{"compound": "the bcc W(110) / CsCl-type RuSi(110) junction", "system": "listed from the bottom up, matched at 11:6 surface cells, strained by up to 2.1%, each crystal's close-packed rows turned from the last one's by 9°", "method": "PBEsol", "remark": "the same calculation in r2SCAN missed its lab check; an idealized interface", "W/RuSi work of adhesion, W lower and RuSi upper [J/m2]": 4.33}
{"compound": "bcc Mo(110) / Mo-terminated A15 Mo3Si(001) junction", "system": "written bottom/top, 20:6 surface unit cells matched, mismatch strain up to 2%, each crystal twisted by 10° from the previous one (close-packed rows)", "method": "r2SCAN", "remark": "this method missed its lab check; an idealized interface", "Mo/Mo3Si work of adhesion, Mo lower and Mo3Si upper [J/m2]": 4.72}
{"compound": "fcc Cu(111) / L12 Zr3Al(111) junction", "system": "written bottom/top, 19:3 surface unit cells matched, mismatch strain up to 1.4%, each crystal twisted by 7° from the previous one (close-packed rows)", "method": "r2SCAN", "remark": "this method missed its lab check; an idealized interface", "Cu/Zr3Al work of adhesion, Cu lower and Zr3Al upper [J/m2]": 3.10}
{"compound": "hcp Ru(0001) / Rh2Si-terminated MnP-type RhSi(101) junction", "system": "layers bottom-up, 12:3 surface cells, max. strain 2.1%, close-packed directions parallel", "method": "RPBE", "remark": "the same calculation in r2SCAN missed its lab check; an idealized interface", "Ru/RhSi work of adhesion, Ru lower and RhSi upper [J/m2]": 3.04}
{"compound": "the N-terminated rock-salt TiN(111) / fcc Al(111) junction", "system": "listed from the bottom up, strained by up to 3%, close-packed rows parallel", "method": "RPBE", "remark": "the same calculation in r2SCAN missed its lab check; an idealized interface", "work of adhesion per unit area for aluminum atop TiN [J/m2]": 3.71}
{"compound": "L12 Al3Sc(111) / 6 atomic planes of rock-salt TiN(001) / L12 Al3Sc(111) junction", "system": "bottom → top, 3:10:3 in-plane cells, strain ε_max = 2.3%, 0° between close-packed rows, aligned leads", "method": "PBEsol", "remark": "the same calculation in r2SCAN missed its lab check; an idealized interface", "work of adhesion at the upper TiN/Al3Sc interface [J/m2]": 1.38}
{"compound": "the N-terminated rock-salt TaN(111) / fcc Ir(111) junction", "system": "listed from the bottom up, matched at 3:4 surface cells, strained by up to 0.5%, each crystal's close-packed rows turned from the last one's by 30°", "method": "PBEsol", "remark": "the same calculation in r2SCAN missed its lab check; an idealized interface", "work of adhesion per unit area for iridium atop TaN [J/m2]": 1.32}
{"compound": "hcp Ru(0001) / one sheet of graphene / hcp Ru(0001) junction", "system": "listed from the bottom up, matched at 13:16:13 surface cells, strained by up to 0.5%, each crystal's close-packed rows turned from the last one's by 14° then 14°, taking the sheet's zigzag rows", "method": "r²SCAN+rVV10", "remark": "the same calculation in r2SCAN missed its lab check; an idealized interface; a layer is distorted or partly rebuilt", "work of adhesion (between the graphene and the upper Ru) [J/m²]": 1.39}
{"compound": "bcc Mo(110) / C2/m CuAl(010) junction", "system": "written bottom/top, 19:2 surface unit cells matched, mismatch strain up to 0.6%, each crystal twisted by 2° from the previous one (close-packed rows)", "method": "PBEsol", "remark": "the same calculation in r2SCAN missed its lab check; an idealized interface", "Mo/CuAl work of adhesion, Mo lower and CuAl upper [J/m2]": 3.73}
{"compound": "fcc Cu(111) / D513 Ni2Al3(11-20) junction", "system": "layers bottom-up, 12:2 surface cells, max. strain 2.8%, close-packed directions parallel", "method": "RPBE", "remark": "the same calculation in r2SCAN missed its lab check; an idealized interface", "Cu/Ni2Al3 work of adhesion, Cu lower and Ni2Al3 upper [J/m2]": 2.28}
{"compound": "TaN(111)/Al(111) contact (Ta-terminated rock-salt TaN, fcc Al)", "system": "written bottom/top, 13:16 surface unit cells matched, mismatch strain up to 0.4%, each crystal twisted by 14° from the previous one (close-packed rows)", "method": "PBEsol", "remark": "the same calculation in r2SCAN missed its lab check; an idealized interface", "work of adhesion per unit area for aluminum atop TaN [J/m2]": 3.61}
{"compound": "coincidence interface of Cu(111) with Ti-terminated TiN(111)", "system": "4:3 lattice match, 30° rotation, strains of -2.4% and -2.4% in TiN", "method": "r²SCAN+rVV10", "remark": "the same calculation in r2SCAN missed its lab check; an idealized interface", "W_ad [J/m2]": 4.20}